At the r²SCAN+rVV10 shifted to the HSE06 gap level, rhombohedral Sb1 Se1 Te1 Tl1 (R3m) shows a theoretical offset of the absorption onset above the band gap of 0.52 eV, a threshold energy for direct absorption of 10 per micrometer of 1.35 eV, an α_direct at λ = 589 nm of 67 per μm and an ideal PCE at 0.5 μm absorber thickness (direct transitions only) of 4.1 %.